Compound, Space group, System, Method, Remark, Result
yttrium scandium aluminum nitride YSc₂AlN₄, Cm, "(010)-oriented surface, 6.3 Å thick film", revPBE, -, CBM depth below vacuum 1.57 eV
MgCdHgTe3, C222, -, PET-MAD-S 1.6+D3(BJ) (machine-learned potential), -, VRH shear modulus G 11.19 GPa; polycrystalline Young's modulus (Hill) 30.70 GPa; Γ-point frequency of the computational cell's topmost phonon branch 267.2 cm^-1; mixing energy relative to MgHg₂Te₃ and MgCd₂Te₃ in the I4̄m2 structure -0.022 meV/atom; ν_VRH 0.371; longitudinal sound velocity v_l (polycrystalline) 3.060 km s⁻¹
HInO₂(100) slab, Pmn2₁, 8.2 Å thick film, DFT (PBEsol), -, valence band maximum below the vacuum level 6.26 eV
intermetallic Nb₆AlIn, Pm3̄, "point defect V_Al[0], 32-site supercell, all Δμ = 0 relative to the elemental phases", PET-OMAD-S (machine-learned potential), -, defect formation enthalpy ΔH_f 3.67 eV
BiSi₂NbO₈(100) slab, I4̄m2, 6.8 Å thick film, DFT (PBE), -, CBM depth below vacuum 4.57 eV
TiN (titanium(III) nitride), -, "point defect C_N, substituted fraction x = 1/16", DFT (PBEsol), -, ΔE_sub 1.79 eV
ZrSiC2, P3m1, "Nb substituting for Zr (site 1 of 3), 16.7% Nb", DFT (PBE), "doubtful: the moment doesn't fit the electron count, so bands are partly filled on this k-mesh", computed E_LUMO − E_HOMO 0.000 eV
TiPdGe, P-62m, "(10-10) surface, 13.2 Å film", DFT (PBE), doubtful, DOS within ~0.2 eV of E_F 0.512 states/eV per atom